Computed values

Calculations on the (11-20) face of BaSrCl4 (R-3m, No. 166) (thickness t = 10.0 Å) with rMS-RPBEl (remark: doubtful: it includes the strain energy of another functional's geometry) yield a surface energy σ of 0.16 J m-2.

Calculations on Pd9Sn2Pb (P-3m1, No. 164) with HSE06 yield a theoretical bandgap energy of 0.00 eV.

With HSE06, we obtain for a two-dimensional crystal of Mg2CoBr6 (P-31m, No. 162) (1L nanosheet) an ionization potential of 7.90 eV.

Calculations on the (010) face of YHOS (P21/m, No. 11) (thickness t = 3.9 Å) with HSE06 yield a theoretical E_g^dir of 4.255 eV.